Simulation summary

compound; space group; system; theory; V_S formation energy (RPA-corrected) [eV]
MgCoS2; I-42d; neutral vacancy on the sulfur sublattice (VS); r2SCAN with the RPA's correction; 4.38
CaZrS3; R-3; neutral vacancy on the sulfur sublattice (VS); r2SCAN+rVV10 with the RPA's correction; 4.49